DFT results

Formula; Symmetry; Case; Method; Remark; Result
CH3C* dissociation to CH2C* + H* over ε-TaN(10-11) with N termination; -; -; rev-vdW-DF2; not checked against measurements; reaction energy with each species adsorbed separately -0.41 eV
clean bixbyite In2O3(111); -; reaction InCl3* + en(g) → InCl3(en)* (en = ethylenediamine) at a top In atom (originally bonded to 5 O), 1.78 nm^2 surface supercell; HSE06-D3(BJ)//r2SCAN+rVV10; "not checked against measurements; a state may be metastable; the last uptake includes an O atom's return to its site"; reaction energy of the ligand uptake step -2.37 eV
dissociative ionization of gaseous SbOBr into SbBr + O⁺ + 2 e⁻ by electron impact; -; -; PBE0-D3(BJ)//ωB97X-D3(BJ); not checked against measurements; thermochemical threshold at 0 K 18.05 eV
bare (111)-oriented copper surface; -; "O atom (bonded to C, and to Cu of the surface; accepting an H bond from O) of intact adsorbed hexafluoroacetylacetone (enol), coverage = 1.14/nm2"; r2SCAN ΔSCF on r2SCAN+rVV10 geometries; not checked against measurements; "core-level O 1s binding-energy shift (relative to O bonded to C in gaseous Hhfac, after adding the adsorbate-free surface's work function) -3.48 eV; initial-state part of the O 1s shift (relative to O bonded to C in gaseous Hhfac, after adding the adsorbate-free surface's work function) -0.66 eV; final-state (screening) part of the O 1s shift (relative to O bonded to C in gaseous Hhfac, after adding the adsorbate-free surface's work function) -2.82 eV"
clean Al(100) surface after uptake of 12.6 O atoms/nm²; -; 1.27 nm^2 surface supercell; r2SCAN+rVV10; a rebuilt layer, which a real surface needn't reach; number of back bonds broken in the simulation cell 56
single silver atom substituted into the tungsten lattice 3.1 Å beneath the (100) face; -; -; r2SCAN+rVV10 on rescaled rev-vdW-DF2 geometries; the same calculation in rev-vdW-DF2 missed its lab check on pure metals; "E_f(Ag_W) with respect to solid Ag and W 2.77 eV; segregation energy E_seg with respect to the same type of site at a depth of 4.6 Å (negative if this site is favoured) 0.01 eV"
InGaZnO4 quenched into the amorphous state at 270 K ps⁻¹; -; no defects; r²SCAN; "such values missed their lab check; a learned potential made the glass"; "mean absolute ¹⁷O quadrupolar coupling constant C_Q averaged over 8 quenched samples 3.75 MHz; mean absolute ¹⁷O quadrupolar coupling constant C_Q (minimum of 8 quenched samples) 3.50 MHz; mean ¹⁷O QCC magnitude (C_Q, highest of 8 quenched configurations) 4.04 MHz; scatter (1σ) of the mean size of the quadrupole coupling C_Q of ¹⁷O (over 8 quenched samples) 0.16 MHz; mean size of the quadrupole coupling C_Q of ⁶⁷Zn (mean over 8 quenched samples) 23.8 MHz; mean size of the quadrupole coupling C_Q of ⁶⁷Zn (lowest of 8 quenched samples) 19.1 MHz"
gaseous Rh(OMe); -; name: methoxorhodium; binary-encounter-Bethe (BEB) theory on Hartree-Fock orbitals with an ωB97M-V threshold; "not checked against measurements; Hartree-Fock's electronic state may differ from DFT's"; "electron-impact ionisation rate coefficient for Maxwellian electrons at kT = 2 eV 4.2e-16 m³/s; electron-impact ionisation rate coefficient for Maxwellian electrons at kT = 3 eV 2.9e-15 m³/s; electron-impact ionisation rate coefficient for Maxwellian electrons at kT = 5 eV 1.6e-14 m³/s; electron-impact ionisation rate coefficient for Maxwellian electrons at kT = 10 eV 7.8e-14 m³/s"
monoclinic (P21/c) HfO2 with In on 6.25% of the cation sites and Ta on 6.25% of the cation sites; -; stress-free, one quasi-random Hf28In2Ta2O64 cell; PBEsol; -; "mean strain-clamped static permittivity, electronic plus ionic 18.8; smallest principal component of the clamped static dielectric tensor 15.4; intermediate principal value of the clamped static dielectric tensor 19.6; highest principal component of the static clamped-strain permittivity 21.5"
isolated Na⁰–Pd⁰ atom pair; -; lowest electronic state found, unrestricted calculation; scalar-relativistic ωB97M-V; unlike r2SCAN's; Nα − Nβ at R = 0.6 Å 3
bare wurtzite ZnO(10-10); -; "C atom (in C2H6N; bonded to 3 H and N; one of 4 alike) of the adsorbed product of the step Hf(NMe2)3* → Hf(NMe2)2* + NMe2* (earlier: Hf(NMe2)4 dissociates at its bond to NMe2), coverage 0.75 per nm²"; r2SCAN on r2SCAN+rVV10 geometries; the product may have lower forms; "initial-state Bader charge of C (no core hole) 0.30 e; final-state partial charge on C from Bader analysis, including the charge of the core hole -0.76 e; screening electrons gained by the adsorbate with the core hole (Bader count, which overstates charge transfer) 0.18; highest minus lowest initial-state C 1s core-level shift (CLS) among like atoms 0.24 eV"
a-Si3N4 slab terminated by NH2 (4.3 nm⁻²) and NH (4.3 nm⁻²); -; "reaction [C2H3O2]* + HfCp2Cl2 → Cl* + [C2H3O2]Hf(C5H5)2Cl (HfCp2Cl2 = dichlorobis(cyclopentadienyl)hafnium) at a full inhibitor layer of acetic acid (bound by AcOH + NH2* → C2H3O2* + NH3; 4.3 per nm²), less one molecule per cell,, A = 1.16 nm², P = 10 Pa"; transition-state theory on ωB97M-V//r2SCAN+rVV10; "not checked against measurements; its edge-sharing tetrahedra may be unusually reactive; one patch of a glass that a learned potential made; the slab has a lower form; with estimated vibrations"; "log10 of the net rate per site in s⁻¹ at 150 °C, ignoring competing reactions -20.3; log10 of the net rate per site in s⁻¹ at 250 °C, ignoring competing reactions -16.8; log10 of the net rate per site in s⁻¹ at 350 °C, ignoring competing reactions -14.5"
clean C54-TiSi2(001); -; reaction HfCp(NMe2)3 → Hf(NMe2)3* + C5H5* (HfCp(NMe2)3 = (cyclopentadienyl)tris(dimethylamido)hafnium), A = 1.57 nm², P = 10 Pa; transition-state theory on optB88-vdW//r2SCAN+rVV10; "r2SCAN+rVV10 missed its lab check on sticking probabilities; a higher saddle may lie on the way; the adsorbed molecule has a nearly broken bond; the slab has a lower form; with estimated vibrations"; lg(k/s⁻¹) for the reaction starting from the adsorbed state, 250 °C 7.0
monoclinic ZrO2; P21/c; Al on Zr's site, charge 0, spin 1/2, about C1 symmetry, nucleus: O with 3 Zr at 2.05 to 2.20 Å, 2.77 Å from the atom with the most spin; HSE06; a lower, rearranged state exists; "¹⁷O A-tensor eigenvalue of smallest magnitude -1.47 MHz; oxygen-17 hyperfine interaction tensor eigenvalue with the middle absolute value -1.78 MHz; ¹⁷O HFC principal value Aii (greatest in magnitude) -21.5 MHz; core contribution to the ¹⁷O Fermi contact term 5.46 MHz"
one Sr atom on a free-standing trigonal-prismatic (1H) WS2 monolayer missing one S atom from its upper face; -; -; rev-vdW-DF2 on r2SCAN+rVV10 geometries; the same calculation in r2SCAN+rVV10 missed its lab check; "E_bind at the most favourable binding site, free-atom reference, positive when bound 3.12 eV; transition-state energy for penetration relative to the free atom 6.80 eV; ΔE_min (ref. adatom on pristine sheet) -2.27 eV; energy difference between the penetration transition state and an adatom on the pristine sheet, positive if the transition state is higher 7.65 eV"
InP; No. 216; stretched along [100] with all other stress components relaxed to a constant 8 GPa hydrostatic pressure, stress and strain in excess of their hydrostatic values; RPBE; "not checked against measurements; in r2SCAN an instability sets in before the peak"; "theoretical tensile strength, taken at the first true-stress peak 20.0 GPa; critical engineering strain εc at peak tensile stress 30 %"